Crystal	Symmetry	System	Theory	Remark	Result
VReAs	P4/nmm, #129	-	WC	-	electronic DOS in a window of about ±0.4 eV centered on the Fermi energy 0.710 states/eV per atom
ZrTi<sub>3</sub>Si<sub>4</sub>	Cm, #8	-	HSE06	-	electronic DOS in a window of about ±0.4 eV centered on the Fermi energy 0.314 states/eV per atom; highest zone-center phonon frequency of the computed cell 475.4 cm-1; mixing enthalpy with respect to Cmcm ZrSi and Cmcm TiSi 38.30 meV/atom
VRh	P2/m	-	r2SCAN	-	electronic DOS in a window of about ±0.4 eV centered on the Fermi energy 0.755 states/eV per atom
SrTaO<sub>3</sub>	P4/mbm, #127	-	HISS+SOC	-	electronic DOS in a window of about ±0.4 eV centered on the Fermi energy 0.196 states/eV per atom
Rh<sub>4</sub>Ni<sub>2</sub>AlIn<sub>5</sub>	I4/mmm, #139	using the Co<sub>4</sub>Ni<sub>2</sub>AlIn<sub>5</sub> cell parameters	r2SCAN	-	electronic DOS in a window of about ±0.4 eV centered on the Fermi energy 0.363 states/eV per atom
Ba<sub>3</sub>Ti<sub>2</sub>S<sub>6</sub>	I4/mmm, #139	(001) biaxial strain, ε = +0.5%	r2SCAN	-	electronic DOS in a window of about ±0.4 eV centered on the Fermi energy 0.542 states/eV per atom; spin polarisation in the vicinity of the Fermi level 70.58 %; highest spin magnetic moment among all atomic sites 0.631 μB
β-NiAl	-	-	r2SCAN-L	-	electronic DOS in a window of about ±0.4 eV centered on the Fermi energy 0.449 states/eV per atom
CdPbGeO4	Pmc21	+0.8% biaxial strain in the (100) plane	LDA	-	electronic DOS in a window of about ±0.4 eV centered on the Fermi energy 0.133 states/eV per atom
Nb<sub>6</sub>Mo<sub>5</sub>W	Imm2, #44	-	PBEsol	-	electronic DOS in a window of about ±0.4 eV centered on the Fermi energy 0.688 states/eV per atom; VRH shear modulus G 84.99 GPa; VRH Young's modulus 227.6 GPa; highest zone-center phonon frequency of the computed cell 259.5 cm-1; mixing enthalpy with respect to Fd-3m NbW and Fd-3m NbMo -0.381 meV/atom; VRH Poisson's ratio 0.339
FeCu<sub>2</sub>Pt	P4/mmm, #123	-	r2SCAN	-	electronic DOS in a window of about ±0.4 eV centered on the Fermi energy 0.564 states/eV per atom; spin polarisation in the vicinity of the Fermi level -64.15 %; highest zone-center phonon frequency of the computed cell 258.4 cm-1; highest spin magnetic moment among all atomic sites 3.254 μB
Zr<sub>2</sub>Sb	P4/nmm, #129	-	LDA	-	electronic DOS in a window of about ±0.4 eV centered on the Fermi energy 0.703 states/eV per atom
Al	R-3m, #166	-	PBEsol	-	electronic DOS in a window of about ±0.4 eV centered on the Fermi energy 0.393 states/eV per atom; highest zone-center phonon frequency of the computed cell 279.9 cm-1
Sn<sub>3</sub>Ge<sub>5</sub>	I-42m, #121	-	LDA (VWN)	-	electronic DOS in a window of about ±0.4 eV centered on the Fermi energy 0.454 states/eV per atom
Ta<sub>4</sub>CuNi<sub>2</sub>	Cmmm, #65	-	PBEsol	-	electronic DOS in a window of about ±0.4 eV centered on the Fermi energy 0.922 states/eV per atom; VRH shear modulus G 114.1 GPa; VRH Young's modulus 292.0 GPa; highest zone-center phonon frequency of the computed cell 326.9 cm-1; mixing enthalpy with respect to P6/mmm Ta<sub>4</sub>Cu<sub>3</sub> and P6/mmm Ta<sub>4</sub>Ni<sub>3</sub> 14.03 meV/atom; VRH Poisson's ratio 0.280
NbWMo3	Cmcm	-	r2SCAN+SOC	-	electronic DOS in a window of about ±0.4 eV centered on the Fermi energy 0.445 states/eV per atom
La2YFe3Si6	C2/m	-	LDA	-	electronic DOS in a window of about ±0.4 eV centered on the Fermi energy 0.752 states/eV per atom
Hf3ZrSb2	C2/m	-	PBEsol	-	electronic DOS in a window of about ±0.4 eV centered on the Fermi energy 0.632 states/eV per atom; mixing enthalpy with respect to I4/mmm Zr<sub>2</sub>Sb and I4/mmm Hf<sub>2</sub>Sb 13.48 meV/atom
W2Al2S7O	Imm2	-	PBEsol	doubtful	electronic DOS in a window of about ±0.4 eV centered on the Fermi energy 0.324 states/eV per atom
HfSc<sub>3</sub>Ga<sub>4</sub>Sb<sub>4</sub>	I4mm, #107	using the HfTi<sub>3</sub>Ga<sub>4</sub>Sb<sub>4</sub> cell parameters	r2SCAN	-	electronic DOS in a window of about ±0.4 eV centered on the Fermi energy 0.492 states/eV per atom
La<sub>2</sub>Au<sub>4</sub>Zn<sub>3</sub>Cd	C222, #21	-	LDA	-	electronic DOS in a window of about ±0.4 eV centered on the Fermi energy 0.548 states/eV per atom
Sc3AuIn2	P4/mmm	-	HSE12	-	electronic DOS in a window of about ±0.4 eV centered on the Fermi energy 0.490 states/eV per atom
ZnPdPtSi2	C2	-	r2SCAN+SOC	-	electronic DOS in a window of about ±0.4 eV centered on the Fermi energy 0.277 states/eV per atom; mixing enthalpy with respect to C2/m ZnPt<sub>2</sub>Si<sub>2</sub> and C2/m ZnPd<sub>2</sub>Si<sub>2</sub> -7.042 meV/atom
LaYH4	P4/nmm	2 + 2 superlattice	LDA	-	electronic DOS in a window of about ±0.4 eV centered on the Fermi energy 0.282 states/eV per atom
BaCd2Ge2	Fmmm	-	PBEsol	-	electronic DOS in a window of about ±0.4 eV centered on the Fermi energy 0.316 states/eV per atom; highest zone-center phonon frequency of the computed cell 216.6 cm-1